{"formula": "A15 Nb3Pt", "case": "(111) face", "xc": "DFT-r2SCAN", "work function φ [eV]": 3.86}
{"formula": "TiNbAs", "sg": "Pnma", "case": "(001) surface", "xc": "DFT-r2SCAN", "work function φ [eV]": 4.18}
{"formula": "tetragonal Mo2CuAl5", "sg": "P4/mmm", "case": "(112) face", "xc": "DFT-r2SCAN", "work function φ [eV]": 4.49}
{"formula": "cubic Zr2TcRu", "sg": "Fm-3m", "case": "(331) face", "xc": "DFT-r2SCAN", "work function φ [eV]": 3.92}
{"formula": "MgCuAl2", "sg": "Cmcm", "case": "(112) surface", "xc": "DFT-r2SCAN", "work function φ [eV]": 4.21}
{"formula": "tetragonal Sr2Ca2In2N", "sg": "I41/amd", "case": "(112) face", "xc": "DFT-r2SCAN", "work function φ [eV]": 2.41}
{"formula": "La2AgSe", "sg": "Cmcm", "case": "(101) surface", "xc": "DFT-r2SCAN", "work function φ [eV]": 2.78}
{"formula": "hexagonal YPd2Al", "sg": "P63/mmc", "case": "(10-13) face", "xc": "DFT-r2SCAN", "work function φ [eV]": 3.74}
{"formula": "LiMgCuAl", "sg": "F-43m", "case": "(110) surface", "xc": "DFT-r2SCAN", "work function φ [eV]": 3.80}
{"formula": "triclinic CuAl7Ti8N16", "sg": "P-1", "case": "(312) face", "xc": "DFT-r2SCAN", "work function φ [eV]": 2.91}
{"formula": "MgPtZn", "sg": "Cmcm", "case": "(130) surface", "xc": "DFT-r2SCAN", "work function φ [eV]": 4.15}
{"formula": "CsCl-type CuBe", "case": "(210) face", "xc": "DFT-r2SCAN", "work function φ [eV]": 4.66}
{"formula": "orthorhombic Ag5Hg", "sg": "Cmmm", "case": "(151) face", "xc": "r2SCAN+rVV10", "work function φ [eV]": 4.37}
{"formula": "tetragonal europium(II) molybdate", "sg": "I41/a", "case": "(112) face", "xc": "r2SCAN+U", "work function φ [eV]": 3.93}
{"formula": "hexagonal Fe6Al2B", "sg": "P-62m", "case": "(10-10) face", "xc": "DFT-r2SCAN", "work function φ [eV]": 4.58}
{"formula": "ErBi", "sg": "Fm-3m", "case": "(100) surface", "xc": "DFT-r2SCAN", "work function φ [eV]": 3.99}
{"formula": "PaPt3", "sg": "P63/mmc", "case": "(10-13) surface", "xc": "DFT-r2SCAN", "work function φ [eV]": 4.53}
{"formula": "rhombohedral Li2Si", "sg": "R-3m", "case": "(01-12) face", "xc": "r2SCAN+rVV10", "work function φ [eV]": 2.92}
{"formula": "orthorhombic NaTlBi4", "sg": "Cmcm", "case": "(120) face", "xc": "r2SCAN+rVV10", "work function φ [eV]": 3.73}
{"formula": "Hf2NiAl3", "sg": "R-3m", "case": "(12-32) surface, no spin", "xc": "DFT-r2SCAN", "work function φ [eV]": 4.00}
{"formula": "tetragonal La2Zn3Ga5", "sg": "P-4m2", "case": "(112) face", "xc": "DFT-r2SCAN", "work function φ [eV]": 3.99}
{"formula": "B20 cobalt monosilicide", "sg": "P213", "case": "(210) face, spin-unpolarized", "xc": "DFT (LDA)", "work function φ [eV]": 5.04, "experimental value": "CoSi (P213): work function 4.87 eV (polycrystal)"}
{"formula": "MgCoAl4", "sg": "Cmcm", "case": "(111) surface", "xc": "DFT-r2SCAN", "work function φ [eV]": 4.02}
{"formula": "orthorhombic ZrCuSn", "sg": "Pnma", "case": "(010) face", "xc": "r2SCAN+rVV10", "work function φ [eV]": 4.30}